Within r2SCAN, Ca3AlAs3 (Pnma) is found to have a mass per unit volume of 3.59 g/cm³, a decomposition energy (negative if stable) of -30 meV per atom and a cohesive energy of 3.90 eV/atom.
Mg2In2Se5 (P-3m1) (wavelength: 670, thickness: 2000, diameter: 20, bias: 3, gap: HSE06, bands: semilocal, shift: 0.52) was studied in AMSET (on r2SCAN's bands) (remark: with an input set by hand), where its μ_e in the photodiode equals 205.8 cm²/(V s) and its photodiode hole mobility μ_h equals 11.5 cm²/(V s).
Within Boltzmann equation in r2SCAN, Mg2InN (P63/mmc, #194) is found to have a wave-like tunneling fraction of the lattice thermal conductivity at 300 K from the Boltzmann transport equation with r2SCAN of 0.92 % and a mean ratio of phonon line width to phonon frequency at 300 K (DFT-BTE, r2SCAN) of 4.21 %.
Within r2SCAN, from the optical spectrum, Er2Rh12Ge7 (P-6, #174) is found to have an intraband plasma frequency of 2.08 eV.
purple bronze TlMo6O17 was studied in r2SCAN, where its photon-energy span of the optically clear window above the lowest-lying plasmon mode equals 1.61 eV, its energy width of the hyperbolic regime equals 0.64 eV, its chroma C* equals 53, its L* equals 38.7, its a* value equals 53 and its b* equals 1.
Within the Boltzmann equation for a metal (on r2SCAN's electron-phonon coupling, with PBEsol's spin-orbit correction), Th2Ge3Sb (Cmmm) is found to have an electron mean free path λ at 300 K (r2SCAN, with any SOC correction) of 8.4 nm, a resistivity due to phonon scattering at 300 K, calculated with the r2SCAN functional and any correction for spin-orbit interaction of 28.74 μΩ·cm, a r2SCAN square-wire resistivity ρ (w = 8 nm, T = 300 K, any SOC correction included) of 39.8 μΩ·cm, a r2SCAN Drude scattering time τ of electrons at 300 K, including any SOC correction of 12.0 fs, an electrical resistivity anisotropy ratio (max/min) of 3.09 and a phonon-limited electrical resistivity at 300 K in the lowest-resistivity direction of 21.84 μΩ·cm.
Y4In4O11 (P1) was studied in the Bethe-Salpeter equation (on r2SCAN's bands), where its BSE-calculated electron–hole binding energy of the lowest-lying spin-singlet exciton equals 0.312 eV, its exciton singlet–triplet splitting equals 480.4 meV, its oscillator strength of the first bright exciton along its strongest polarization direction equals 3.2 per nm³, its total oscillator strength of the lowest bright exciton equals 1.05 per nm³, its energy difference ΔE between the first non-dark singlet state and the lowest singlet state equals 0.000 meV and its energy offset ΔE of the lowest optically bright exciton from the lowest singlet state equals 0.000 meV.
layered LCO was studied in HSE06, where its calculated direct gap E_g^dir equals 4.33 eV.
tetradymite-type Sb2Te2S (R-3m, #166) was studied in HSE06, where its calculated VBM–CBM gap equals 0.64 eV.
Mg2ZnS3 (Cc) was studied in r2SCAN+rVV10, quasi-harmonic to first order, where its average linear thermal expansion coefficient from 300 to 1000 K calculated with r2SCAN equals 6.4 10⁻⁶/K, its r2SCAN thermal pressure coefficient at 300 K equals 1.07 MPa/K, its average Grüneisen parameter at 300 K (r2SCAN) equals 0.63 and its mean linear thermal expansion coefficient at 300 K from r2SCAN equals 5.4 10⁻⁶/K.
Within r2SCAN, La9Co2Sn3 (P-3m1, #164) is found to have a volume per atom of 30.5 A^3/atom.
ZrPd2P2 (P-3m1) was studied in r2SCAN, where its calculated VBM–CBM gap equals 0.00 eV.
Within r2SCAN, Li5SbO5 (C2/c) is found to have a calculated direct gap E_g^dir of 3.91 eV.
Hf2SnSb3 (P21/m) was studied in r2SCAN+rVV10, where its magnetization M equals 0.00 μB per atom.
Ba3Pt4Bi4 (Immm, #71) was studied in r2SCAN+rVV10, where its incompressibility equals 69 GPa.
Within the study of doping limits (r2SCAN, against HSE06's band edges), Ba4PdO6 (R-3c, #167) is found to have a lowest Fermi level attainable by p-type doping, referenced to the VBM of 0.17 eV.
PbCu2O2 (C2/c, #15) was studied in r2SCAN, where its ion-clamped dielectric constant (r²SCAN) equals 8.27.
Li2ZnGeO4 (lithium zinc germanate) (Pc, #7) was studied in HSE06, where its static dielectric constant κ equals 6.6.
Ca3Pd4Ge4 (Immm) was studied in r2SCAN with the coupling to phonons, where its γ (r2SCAN, with SOC correction if any) equals 15.59 mJ/(mol K²).
Within PBEsol, In7Te10 (R32, #155) (temperature: 300) is found to have a PBEsol phonon thermal conductivity in the c direction at 300 K from the Boltzmann transport equation of 0.36 W/mK.
Within G₀W₀@r2SCAN (with r2SCAN's spin-orbit coupling added), SrNb2O6 (strontium metaniobate) (P21/c, #14) is found to have a calculated minimum direct band gap (G0W0+SOC) of 5.00 eV and a lowest direct bandgap relative to the fundamental bandgap (one-shot GW with spin-orbit interaction) of 0.00 eV.
MgBe2Te3 (Cmc21, #36) was studied in HSE06, where its magnetization M equals 0.00 μB per atom.
Within r2SCAN, the (21-30) face of LuFe4B (P6/mmm, #191) is found to have a surface formation energy of 2.40 J m⁻².
Within r2SCAN, SrZnB2O5 (C2, #5) is found to have a formation energy of -2.61 eV/atom.
Within r2SCAN, ScAsS (P21/m, #11) is found to have a mass per unit volume of 4.62 g/cm³, a decomposition energy (negative if stable) of 55 meV per atom, a cohesive energy of 4.80 eV/atom and a DOS(E_F) of 0.01 per eV per atom.
The (011) face of ordered LiMg0.25Hg0.75 (Immm, #71) was studied in r2SCAN, where its surface formation energy equals 0.65 J m⁻².
Within PBEsol, LaMg2Bi2 (P-3m1, #164) (wavelength: 633, thickness: 10) is found to have a minimum principal-axis plasma energy ħω_p,min of 1.26 eV, a second-highest principal plasma energy divided by the highest of 1, an optical reflectance for 633 nm light of 48 %, a quasi-static Q_LSPR (−ε_1/ε_2) at 633 nm of 0.00, a L* of 73 and an a* value of 1.
LaAuO (P4/nmm, #129) was studied in r2SCAN, where its formation energy equals -2.40 eV/atom.
CsErS2 (R-3m) was studied in r2SCAN+rVV10, where its volume per atom equals 28.0 A^3/atom.
Within Boltzmann equation in r2SCAN+rVV10, with Sn's mass set to 207.2, 4H-tin(IV) sulfide (temperature: 300, mass of: Sn, mass: 207.2) is found to have a directionally averaged κ_L at 300 K from the r2SCAN phonon BTE with one element's mass altered of 10.25 W/mK, a maximum directional κ_L at 300 K from the r2SCAN phonon Boltzmann transport equation with one element's mass modified of 14.59 W/mK, a r2SCAN BTE phonon thermal conductivity κ_ph in the direction of poorest heat conduction at 300 K, with one element assigned a different mass of 1.58 W/mK, a ratio of maximum to minimum directional lattice thermal conductivity at 300 K from the Boltzmann transport equation with r2SCAN and an altered atomic mass for one element of 9.22, an isotopically pure average lattice thermal conductivity at 300 K (r2SCAN, BTE, one element's mass changed) of 10.66 W/mK and an average phonon linewidth-to-frequency ratio at 300 K from the r2SCAN Boltzmann transport equation with the mass of one element modified of 1.86 %.
CoB (cobalt monoboride) (Pnma, #62) was studied in PBEsol, where its G equals 164 GPa and its Young's modulus equals 422 GPa.
Within HSE06, In3AsP2 (Cc) is found to have an a-axis lattice thermal conductivity at 300 K (BTE, HSE06) of 40.73 W/mK, a b-axis lattice thermal conductivity at 300 K (HSE06, phonon BTE) of 37.02 W/mK, a c-axis κ_l at T = 300 K obtained by solving the BTE at the HSE06 level of 39.91 W/mK, a thermal-conductivity-weighted median phonon mean free path at 300 K from HSE06 BTE calculations of 952.7 nm, an average isotopically pure lattice thermal conductivity at 300 K (BTE, HSE06) of 39.03 W/mK and a four-phonon scattering fraction for heat-carrying phonons at 300 K (BTE, HSE06) of 24.2 %.